First-principles data

polar orthorhombic Hf0.5Zr0.5O2 (space group 29) with cation-site Ba at 3.12% and compensating O vacancies on 1.56% of the O sublattice, stress-free, one quasi-random Zr16Hf15BaO63 cell, lowest unconstrained path found for polarization reversal in 32 formula units | r2SCAN+rVV10 | volume per cation site at the transition state 33.58 Å^3 | theoretical energy band gap (at the transition state) 4.38 eV
gaseous IrCl2(OH)⁻, doublet, anion of: dichloro(hydroxo)iridium | r2SCAN-D4//ωB97X-D3(BJ) | electronic energy of the S = 3/2 state relative to the S = 1/2 state 0.31 eV
amorphous oxide of Ga and Zn in the atomic ratio 5:1, O atom (bonded to 3 Ga; 2.94 Å from the defect) at interstitial H (charge -1; as H on metal; nearest metals Ga at 1.6 Å, Ga at 2.1 Å, Ga at 3.0 Å, Ga at 3.1 Å and Zn at 3.3 Å) | HSE06 on r2SCAN geometries (remark: such values missed their lab check; a learned potential made the glass; usually not the lowest form at this charge; includes a lasting rearrangement of the glass) | ¹⁷O C_Q 5.87 MHz
the reaction CH3NHC* → CH3NC* + H* on Al/Co-terminated CoAl(110) | r2SCAN+rVV10//rev-vdW-DF2 (remark: the same calculation in rev-vdW-DF2 missed its lab check; the slab's lower magnetic state isn't used) | ETS − EIS, with the adsorbed reactant as initial state 1.34 eV
amorphous Si3N4 with 4.3 NH2 and 4.3 NH per nm², (cyclopentadienyl)tris(dimethylamido)hafnium adsorbed on a full inhibitor layer of acetic acid (bound by AcOH + NH2* → C2H3O2* + NH3; 4.3 per nm²), less one molecule per cell,, 1.16 nm² cell | transition-state theory on HSE06-D3(BJ)//r2SCAN+rVV10 (remark: not checked against measurements; one patch of a glass that a learned potential made; the slab has a lower form; with estimated vibrations) | Arrhenius Ea for molecular desorption at 250 °C 0.81 eV | log10(k_des/s⁻¹) for molecular desorption at 150 °C 9.5 | log10(k_des/s⁻¹) for molecular desorption at 250 °C 11.3 | log10(k_des/s⁻¹) for molecular desorption at 350 °C 12.6
SiO2(101) (α-cristobalite, 4.9 single silanols/nm²), band of the antisymmetric C-H stretch of CH3 bonded to N (the lower in wavenumber of 2 such; 5 modes per cell) at the reacting site before the step O-Hf(C5H5)(NMe2)2* → O-HfH(C5H5)(NMe2)* + MeN=CH2 (earlier: HfCp(NMe2)3 binds at O-H and loses NMe2 as HNMe2), 1.6 nm² cell | r2SCAN+rVV10 (remark: not checked against measurements) | out-of-plane IR intensity per cell 48 km/mol
interstitial H in amorphous In2O3, 180-atom sample no. 5 | hybrid DFT (HSE06) (remark: a learned potential made the glass; the activation energy is too high, to judge by measurements) | Em (long-range, from the deepest site), q = +1 1.39 eV
bare TiN(100), reaction MoO2Cl2 → MoO2Cl* + Cl* at a full inhibitor layer of butyltrihydroxysilane (bound by Si(nBu)(OH)3 → SiC4H11O3* + ½ H2; 5.6 per nm²), less one molecule per cell,, 1.78 nm² cell | r2SCAN+rVV10 (remark: not checked against measurements) | ΔE, separated reactants → adsorbed products -0.71 eV
aqueous hydrolysis step [SbCl3(OH)]⁻ + H2O → [SbCl3(OH)2]²⁻ + H⁺ | DLPNO-CCSD(T)/CBS//B3LYP-D4 plus ωB97M-V/SMD solvation with no outer waters and a literature proton hydration energy (remark: the same calculation in ωB97M-V/SMD missed its lab check; the method's mean absolute error on like measurements is 4.4 log units) | acid ionization constant (pK_a) at 25 °C 10.4
undercoordinated C atom with three Si neighbours near the interface of 4H-SiC/SiO2 on the polar faces of the 4H-SiC, 0.8 Å into the 4H-SiC from interface 2, the C face, (000-1), of 4H-SiC against SiO2, total charge 0, reaction: C• + H2O → C-OH + H | LC-ωPBE (remark: one path at one site in one model; the released atom ends up bonded, not free; an end point may not be fully relaxed; not checked against measurements) | ETS − EFS 1.14 eV
organosilicate glass (SiCOH) with one methyl group to three Si (modelled as Si30C10O55H30), reaction Si-O + H2O → Si-OH + H-O of one molecule with one Si-O bond, at one 1.6 Å bond picked as typical, with the attacked Si bonded to 4 O, and the leaving O to 2 Si at an angle of 164° to the bond | rev-vdW-DF2 on r2SCAN+rVV10 geometries (remark: the same calculation in r2SCAN+rVV10 missed its lab check on reaction energies; the glass is a bond-switching model) | reaction energy ΔE referenced to the isolated molecule and the bare glass, negative if favorable 0.43 eV
monoclinic HfO2 (space group P21/c), W on Hf's site, charge +1, spin 1/2, about C1 symmetry, nucleus: Hf with 7 O at 2.04 to 2.23 Å, 3.42 Å from the atom with the most spin | r2SCAN on HSE06 geometries | net unpaired spin inside the atomic Voronoi polyhedron 0.007 electrons
bare Co(0001), C atom (bonded to H and 2 C, and to Co of the surface; C-C 1.42 to 1.44 Å, C-surface Co 2.04 Å; one of 3 alike) of intact adsorbed aniline, coverage 1.19 per nm² | r2SCAN on r2SCAN+rVV10 geometries | Bader charge on C in the ground state -0.08 e | atoms-in-molecules (AIM) charge on C with the core vacancy present and its charge counted -1.26 e | extra electrons in the adsorbate's Bader volumes with the core hole relative to the ground state (overestimate of charge transfer) 0.86 | max–min spread in initial-state C 1s chemical shifts among like atoms 0.09 eV
interstitial H near the interface of ZrO2/SiO2 on Si(001), 1.7 Å into the amorphous SiO2 from interface 1, the upper (001) face of Si against SiO2, bonded to 1 O at charge +1, bonded to 1 Si at charge -1 | hybrid DFT (HSE06) (remark: one site in one model; shallow levels aren't counted; probably a metastable form; its depth differs with its charge) | preferred charge state for a Fermi level at the Si valence-band edge 1 e | thermodynamically stable charge state for EF at the Si CBM -1 e
O_i in a-In-Zn-O (In:Zn = 1:1), at a site where it rests at charge 0 as a peroxide ion, with O bonded to Zn at 1.98 Å, Zn at 2.10 Å, In at 2.62 Å, and O bonded to Zn at 2.03 Å, In at 2.11 Å | HISS (remark: a learned potential made the glass; not checked against measurements, and a related check on crystals missed; one site in one model) | charge-state transition level (0/-2) under the CBM 0.93 eV | charge-state transition level (0/-2) referenced to the VBM 1.82 eV
amorphous InGaZnO4 with 7.7 HF nm⁻² adsorbed on the clean surface, 1.16 nm² cell | r2SCAN+rVV10 (remark: a rebuilt layer, which a real surface needn't reach; from a provisional projection; one patch of a glass that a learned potential made) | baseline mean ICOHP per surviving In–O back bond, prior to modification, surface In that goes on to bond 1 added F -3.83 eV | average In-O back-bond ICOHP after surface modification (unbroken bonds, surface In with 1 added F) -3.49 eV
bare W(110) slab, F atom (bonded to 3 W of the surface; one of 2 alike) of reacted NF3 (split into N (on W) and 3 × F (on W)), coverage 0.88 per nm² | r2SCAN on r2SCAN+rVV10 geometries (remark: other products may be lower) | Bader charge on F in the ground state -0.73 e | atoms-in-molecules (AIM) charge on F with the core vacancy present and its charge counted -0.08 e | extra electrons in the adsorbate's Bader volumes with the core hole relative to the ground state (overestimate of charge transfer) 0.41
gas-phase oxidative addition Ir(EtCp)(CO) + H2 → IrH2(EtCp)(CO) | PW6B95-D3(BJ)//ωB97X-D3(BJ) (remark: the same calculation in ωB97M-V missed its lab check on activation energies; strong spin-orbit coupling is left out) | ΔH‡ (298 K, triplet path, vs. separated reactants) 54.3 kJ/mol
amorphous oxide of Ga and Zn in the atomic ratio 1:2, H atom (neighbours Ga at 1.65 Å (which has 3 O), Zn at 1.95 Å (3 O), Zn at 2.25 Å (3 O); nearest O at 2.75 and 2.83 Å) at an O vacancy holding one H (charge 0; as H on metal; the missing O was bonded to 1 Ga and 3 Zn; nearest metals Ga at 1.8 Å, Zn at 2.1 Å, Zn at 2.2 Å, Zn at 3.0 Å and Ga at 3.3 Å) | HSE06 on r2SCAN geometries (remark: a learned potential made the glass; this form is never the stable one in HSE06) | s-orbital spin population in the atom's PAW sphere 0.003 electrons
wurtzite ZnO (space group P6_3mc), Li at the Zn position next to Si at the Zn position (LiZn–SiZn), charge +1, atom: O with 1 Si at 1.64 Å, 2 Zn at 2.06 Å and 1 Li at 2.22 Å, 1.6 Å from the defect | HSE06 ΔSCF on r2SCAN geometries (remark: such values missed their lab check) | EB(O 1s) − EB(O 1s, perfect crystal) 1.50 eV
SiH3SiH2SiH2 on Ni/Si-terminated NiSi(111) | optB88-vdW//rev-vdW-DF2 (remark: the same calculation in rev-vdW-DF2 missed its lab check) | ΔE_form (ref. SiH4(g) and H2(g)) -1.00 eV
the reaction cyclo[CH(SiCl)CHCHCHCH]* → (Cp)* + SiCl* on Ni-terminated δ-Ni2Si(100) (axes b < a < c) | optB88-vdW//rev-vdW-DF2 (remark: not checked against measurements) | ΔE of reaction with adsorbates at infinite separation 0.14 eV
8-formula-unit perovskite SrTiO3 cell containing 1 Sr in place of Ti and 1 vacant O site, lowest arrangement found, stress-free, space group P1, pseudocubic axes a ≤ b ≤ c, single domain at 0 K and fixed strain | DFT (LDA) (remark: the same calculation in r2SCAN+rVV10 missed its lab check; the cell is polar, so this may be a frozen ferroelectric's response; omits the quantum motion that keeps real SrTiO3 non-polar) | average static dielectric constant 55.1 | static k-value in the a direction 41.2 | static relative permittivity along the b axis 62.0 | static εr along c 62.1
a-InGaZnO (In:Ga:Zn = 1:2:1), Zn atom (bonded to 5 O at 1.90 to 2.49 Å), defect-free, quenched sample 1 | r2SCAN with semicore states (remark: such values missed their lab check; a learned potential made the glass) | C_Q(⁶⁷Zn) -29.6 MHz
SiH4 on clean Ta(110), coverage 0.81 per nm², reacted: split into SiH (on Ta) and 3 × H (on Ta), 3 Si-H bonds opened | rev-vdW-DF2 (remark: the same calculation in r2SCAN+rVV10 missed its lab check) | adsorption energy with surface reaction, referenced to the gas-phase molecule (exothermic negative) -3.95 eV
gaseous CH2(SiMe3)2, name: bis(trimethylsilyl)methane | ωB97M-V without VV10//ωB97X-D3(BJ) | permanent electric dipole moment 0.14 D | mean static electronic polarisability 20.6 Å^3
gas-phase dissociative ionization e⁻ + MoO(OEt) → MoO + OEt⁺ (rearranged) + 2 e⁻ | B2GP-PLYP-D3(BJ)//ωB97X-D3(BJ) (remark: not checked against measurements) | thermochemical onset at 0 K 10.94 eV
a-InGaZnO (In:Ga:Zn = 3:2:1), 11 O atoms (those within 4 Å of the defect) at an O vacancy (charge +2; the missing O was bonded to 2 In and 1 Ga; nearest metals In at 2.2 Å, Ga at 2.3 Å, In at 2.6 Å, In at 3.0 Å and Ga at 3.4 Å) | DFT (r2SCAN) (remark: not checked against measurements; a learned potential made the glass; without the cell's charged background, about 0.2 eV higher per unit of positive charge) | mean O 1s ΔBE (initial state, same atoms, defective minus defect-free) 0.17 eV
Mo5SiB2 (space group I4/mcm), r2SCAN structure | PBEsol + Boltzmann transport with a constant relaxation time (remark: the same calculation in r2SCAN missed its lab check on Hall coefficients for a constant mean free path) | low-field Hall coefficient R0 for H ∥ a at T = 295 K -1.47 ×10⁻¹⁰ m³/C | low-field ordinary Hall coefficient RH at 295 K for B ∥ c -2.81 ×10⁻¹⁰ m³/C | low-field ordinary Hall constant at 295 K, averaged over field directions (positive if hole-like) -1.92 ×10⁻¹⁰ m³/C
Ru vacancy in amorphous Ru37Ta37N26, mean over sites | RPBE on r2SCAN geometries (remark: not checked against measurements; a learned potential made the glass; only 2 sites gave a value; sites were chosen for an easy hop of the host's atom) | migration barrier for a neighbouring Ru atom jumping into the vacancy 1.35 eV
reactant complex of the gas-phase reaction Si(CH3)3(N(CH3)2) + HOSiH2OSiH2OH → Si(CH3)3(OSiH2OSiH2OH) + HN(CH3)2, singlet; path: proton relay through the neighboring OH; second reactant: a molecular model of a pair of neighbouring silanols; surface modeled: silica | ωB97X-D3(BJ) | length of the Si–N bond that is cleaved in the reaction 1.77 Å | Si–N Mayer BO (bond cleaved in the reaction) 0.91 | H-O distance (shorter bond that the reaction breaks) 0.97 Å | H-O Mayer bond order (shorter bond that the reaction breaks) 0.91 | H-O distance (longer bond that the reaction breaks) 1.01 Å | H-O Mayer bond order (longer bond that the reaction breaks) 0.83
amorphous oxide of In and Zn in the atomic ratio 5:1, O atom (bonded to 5 In at 2.18 to 2.58 Å), defect-free, quenched sample 1 | LAK on r2SCAN geometries (remark: such values missed their lab check; a learned potential made the glass) | ¹⁷O C_Q -1.69 MHz